Task: estimate the r²SCAN+rVV10 result for CsRb<sub>2</sub>Au<sub>3</sub>P<sub>2</sub> in R-3m.
Answer: electron effective mass for density of states calculations 0.92 m_e, effective density of states in the conduction band at 300 K 2.2e+19 cm^-3, energy separation between the two lowest conduction bands 0.23 eV, valence-band hole effective mass 0.78 m_e, m<sub>dh</sub>* 2.1 m_e and effective density of states in the valence band at 300 K 7.9e+19 cm^-3

Task: estimate the r²SCAN+rVV10 result for La2SnBi5 in Cmmm.
Answer: CIELAB lightness L* 85, CIELAB a* 1, b* (CIELAB color) 3 and CIE 1976 a,b chroma 3

Task: estimate the r²SCAN+rVV10 result for CsRb<sub>4</sub>KSb<sub>2</sub> in P-6m2.
Answer: cell volume per atom 48 Å^3/atom

Q: What does r²SCAN+rVV10 give for EuSnP in P4/nmm?
A: The number of electrons in occupied 5d states per Eu atom is 1.6, the number of electrons in occupied 4f states per Eu atom is 6.8, the normalized first moment of the occupied Eu 4f projected density of states about E<sub>F</sub> is -0.37 eV, the number of electrons in occupied 5s states per Sn atom is 1.4, the normalized first moment of the occupied Sn 5s projected density of states about E<sub>F</sub> is -7.48 eV and the number of electrons in occupied 5p states per Sn atom is 2.4.

Task: estimate the r²SCAN+rVV10 result for PbZnIn<sub>2</sub>Br<sub>6</sub> in R-3.
Answer: abs(C<sub>Q</sub>) for Br 149 MHz and highest Br NQR frequency 74.4 MHz

Task: estimate the r2SCAN meta-GGA result for TiPtGa in P6<sub>3</sub>/mmc.
Answer: interband ε<sub>2</sub> at 0.5 eV 86, interband ε<sub>2</sub> at 0.75 eV 29, interband ε<sub>2</sub> at 1 eV 37, interband ε<sub>2</sub> at 1.25 eV 34, interband ε<sub>2</sub> at 1.5 eV 23 and interband ε<sub>2</sub> at 2 eV 19

Task: estimate the r²SCAN with spin–orbit coupling result for copper silver selenide (AgCuSe) in Cm.
Answer: SOC-corrected r2SCAN band gap 0.51 eV

Q: What does r2SCAN meta-GGA give for Ag<sub>3</sub>InF<sub>7</sub> in Cm?
A: The elastic modulus c<sub>44</sub> is 9.1 GPa, the elastic modulus c<sub>55</sub> is 18.3 GPa, the elastic modulus c<sub>66</sub> is 23.2 GPa, the elastic modulus c<sub>15</sub> is -15.5 GPa, the elastic modulus c<sub>25</sub> is -3.5 GPa and the elastic modulus c<sub>35</sub> is -17.4 GPa.

Q: What does r2SCAN meta-GGA give for AcTc<sub>2</sub>O<sub>8</sub>I in P-3m1?
A: The Tc–O nearest-neighbor distance is 1.68 Å, the Ac–O nearest-neighbor distance is 2.58 Å and the Ac–I nearest-neighbor distance is 3.34 Å.

Task: estimate the r²SCAN+rVV10 result for Cs2ZnPdCl6 in I4/mmm.
Answer: number of electrons in occupied 3p states per Cl atom 5.6 and barycentre of the filled part of the Cl 3p band referenced to the valence band edge E<sub>v</sub> -2.55 eV

Task: estimate the r²SCAN+U result for TlNp<sub>2</sub>Cl<sub>7</sub> in C2/m.
Answer: number of electrons in occupied 3p states per Cl atom 5.4 and barycentre of the filled part of the Cl 3p band referenced to the valence band edge E<sub>v</sub> -3.13 eV

Task: estimate the r²SCAN+rVV10 result for C<sub>5</sub>H<sub>12</sub>Cl<sub>2</sub>N<sub>4</sub>OZn in P-1.
Answer: abs(C<sub>Q</sub>) for O 12.3 MHz and highest O NQR frequency 3.39 MHz

Task: estimate the r2SCAN meta-GGA result for CaY<sub>2</sub>Pd<sub>2</sub> in P4/mbm.
Answer: free-carrier plasma energy without interband screening 3.14 eV, smallest eigenvalue of the unscreened plasma frequency tensor 3.07 eV, lowest volume plasmon energy E<sub>p</sub> 10.23 eV, negative of the ratio of the real to the imaginary part of the permittivity at 633 nm 0.41, absorptance averaged over the solar spectrum in the opaque limit 40 % and luminous transmittance T<sub>lum</sub> for a 10 nm thin film 38 %

Task: estimate the r2SCAN meta-GGA result for NaSi3BO8 in P-1.
Answer: energy separation between the two highest valence bands 0.04 eV

Task: estimate the r2SCAN meta-GGA result for Ca<sub>2</sub>CuAlO<sub>5</sub> in Ima2.
Answer: Al–O nearest-neighbor distance 1.75 Å, Cu–O nearest-neighbor distance 1.93 Å and Ca–O nearest-neighbor distance 2.30 Å

Q: What does r²SCAN+rVV10 give for C<sub>15</sub>H<sub>14</sub>O<sub>4</sub> in P-1?
A: The electron effective mass for density of states calculations is 7.4 m_e, the effective density of states in the conduction band at 300 K is 5.1e+20 cm^-3, the energy separation between the two lowest conduction bands is 0.06 eV, the valence-band hole effective mass is 35 m_e, the m<sub>dh</sub>* is 16 m_e and the effective density of states in the valence band at 300 K is 1.6e+21 cm^-3.

Task: estimate the r2SCAN meta-GGA result for BaAg4Ge2 in Cmmm.
Answer: optical absorption per unit volume of a small spherical particle in water between 400 and 700 nm 22 μm²/μm³ and optical absorption per unit volume of a small spherical particle in water between 700 and 1350 nm 8.2 μm²/μm³

Q: What does r2SCAN meta-GGA give for K<sub>3</sub>Al<sub>2</sub>(PO<sub>4</sub>)<sub>3</sub> in Pna2<sub>1</sub>?
A: The average electron effective mass is 0.55 m_e.

Q: What does r²SCAN+U give for CoMn<sub>3</sub>(PO<sub>4</sub>)<sub>4</sub> in Pm?
A: The ratio of bulk to shear moduli (K/G) is 1.35, the compressional wave velocity is 5.42 km s⁻¹, the transverse wave speed c<sub>T</sub> is 3.31 km s⁻¹, the average elastic wave velocity v<sub>m</sub> is 3.66 km s⁻¹, the θ<sub>D</sub> is 484 K and the κ<sub>L</sub>,min is 1.3 W/(m·K).

Q: What does r2SCAN meta-GGA give for ScZrRuPd in F-43m?
A: The E<sub>form</sub> is -0.7 eV/atom.

Task: estimate the r²SCAN shifted to the HSE06 gap result for Cu<sub>2</sub>(PO<sub>4</sub>)F in C2/c.
Answer: n (λ = 589 nm, E at 57° to a) 1.83, refractive index n for 589 nm light polarised at 27° to the c axis 1.85 and index of refraction at 589 nm for light polarized almost perpendicular to the ac-plane 1.88

Q: What does r2SCAN meta-GGA give for TaNb14Pd in Cmmm?
A: The reflectance at 450 nm is 55 %, the reflectance at 550 nm is 61 %, the reflectance at 633 nm is 66 % and the reflectance at 650 nm is 66 %.

Q: What does r2SCAN meta-GGA give for Sc<sub>6</sub>Ru<sub>5</sub>Pd in Immm?
A: The D(E<sub>F</sub>) is 0.51 per eV per atom.

Q: What does r²SCAN+rVV10 shifted to the HSE06 gap give for AuGeF<sub>6</sub> in P-1?
A: The refractive index extrapolated to infinite wavelength is 1.61, the electronic contribution to the dielectric constant is 2.60, the refractive index at 589 nm is 1.64, the static electronic birefringence is 0.113, the Δn at 589 nm is 0.127 and the Abbe number is 31.